Computed values

Task: estimate the r2SCAN meta-GGA result for Y₅RuPd₄ in P4/mmm, No. 123 (remark: metallic, and in good metals electrons carry most of the heat).
Answer: Pugh's ratio B/G 2.59, longitudinal wave velocity 4.46 km s⁻¹, transverse speed of sound 2.25 km s⁻¹, average sound speed v_avg 2.52 km s⁻¹, Debye temperature TD 272 K and minimum lattice thermal conductivity 0.65 W/(m·K)

Task: estimate the r2SCAN+rVV10 result for Ag₂SnGeTe₄ in Fmm2, No. 42.
Answer: Pugh's ratio B/G 2.85, longitudinal wave velocity 2.96 km s⁻¹, transverse speed of sound 1.45 km s⁻¹, average sound speed v_avg 1.63 km s⁻¹, Debye temperature TD 153 K and minimum lattice thermal conductivity 0.33 W/(m·K)